Simulation summary

Compound & Symmetry & System & Functional & Result & expt. \\
\hline
Sr3V2O8 & C2 & +1.6% biaxial strain in the (001) plane & HSE06 & calculated min. direct gap 5.417 eV & unstrained Sr3V2O8 (rhombohedral, R-3m): optical gap 3.85 eV (fundamental absorption boundary, optical absorption) \\
Fe₅Al₃ & Im3̄m & -1% biaxial strain in the (001) plane & PET-OMat-S (machine-learned potential) & volume 11.5 Å3/atom & - \\
CaMgW₄O₁₀ & Amm2 & - & r2SCAN & volume 12.5 Å3/atom & - \\
CuMo₈ & I4/mmm & +1.5% uniaxial strain along [110], other dimensions held & r2SCAN & mean nearest-neighbour (NN) spacing 2.691 angstrom; distance from copper to the closest atom in its first coordination shell 2.722 angstrom; longest Cu bond length in the first coordination shell 2.742 angstrom & - \\
In₆AlPSb₆ & Imm2 & - & r2SCAN & formation enthalpy -0.25 eV atom⁻¹ & - \\
Ta₂Sn₂S₇Se & P3m1 & - & r²SCAN+rVV10 & formation enthalpy -0.85 eV atom⁻¹ & - \\
CaYPd₄Si₂P₂ & P4mm & +1% uniaxial strain along [110] & PBEsol & volume 16.5 Å3/atom & - \\
BeCd₄Te₅ & I4̄ & - & PBEsol & formation enthalpy -0.36 eV atom⁻¹ & - \\
Mg2Cd2SSe3 & P3m1 & - & HSE12 & calculated band-gap energy 2.59 eV & - \\
Cr2TiW2N5 & P3m1 & +1% biaxial strain in the (0001) plane & PBEsol & (0001) out-of-plane strain -0.345 % & - \\
Bi₂GeO₅ & Cmc2₁ & -3.6% uniaxial strain along [010], other dimensions held & r2SCAN & strain energy 9.211 meV/atom; σ_uniaxial (tensile > 0) -5.290 GPa & - \\
Ta2RuPt & Cmmm & - & OFR2 & electronic DOS in a window of about ±0.4 eV centered on the Fermi energy 0.584 states/eV per atom & - \\